Simulation summary

PBEsol predicts that the band of the torsion of OH bonded to Si (one mode per cell) at the reacting site after the step O-HfCl3* + NH3 → O-HfCl2(NH2)* + HCl (earlier: HfCl4 binds at O-H and loses Cl as HCl) on hydroxylated α-cristobalite SiO2(101) (single silanols, 4.9 OH/nm²) (lateral cell size 1.6 nm²) (remark: not checked against measurements; another conformer than in r2SCAN+rVV10; the product may have lower forms) has an IR intensity per cell with the field normal to the surface of 2.0 km/mol. rev-vdW-DF2 predicts that the band of the Hf-Cl stretch of Cl bonded to Hf (the lower in wavenumber of 2 such; one mode per cell) at the reacting site after the step N-H* + HfCl4 → N-HfCl3* + HCl on Si(100)-(2×1) with 0.5 ML NH2 and 0.5 ML H (one of each on every dimer, NH2 all on one side of the row) (lateral cell size 1.2 nm²) (remark: not checked against measurements; the product may have lower forms; less sure, as it couples to atoms that were held) has an IR intensity per cell with the field normal to the surface of 0.1 km/mol. PBEsol gives the band of the bend of CH bonded to two C (the 3rd highest in wavenumber of 9 such; 2 modes per cell) at the reacting site after the step N-H* + SiPh(OMe)3 → N-SiPh(OMe)2* + MeOH on β-Si3N4(0001) surface terminated with 6.0 NH2 and 6.0 NH per nm² (lateral cell size 1.5 nm²) (remark: not checked against measurements; the product may have lower forms; rough, from few k-points) an IR intensity per cell summed over both in-plane directions of 4.3 km/mol. rev-vdW-DF2 predicts that the band of the antisymmetric deformation of CH3 bonded to Si (mixed with the antisymmetric deformation of CH3 bonded to Ru and Si; 2 modes per cell) at the reacting site before the step Cl* + SiMe3* → SiMe3Cl (earlier: SiMe3Cl dissociates at its bond to Cl) on clean Ru(0001) surface (lateral cell size 1.0 nm²) (remark: not checked against measurements) has an IR intensity per cell with the field normal to the surface of 0.4 km/mol. rev-vdW-DF2 predicts that the band of the O-H stretch of OH bonded to two Zn (one mode per cell) at the reacting site before the step O-H* + TiCl4 → O-TiCl3* + HCl on a-InGaZnO4 with 6.9 surface OH sites per nm² (lateral cell size 1.2 nm²) (remark: not checked against measurements; one small patch, and a learned potential made the glass) has an IR intensity per cell with the field normal to the surface of 20 km/mol.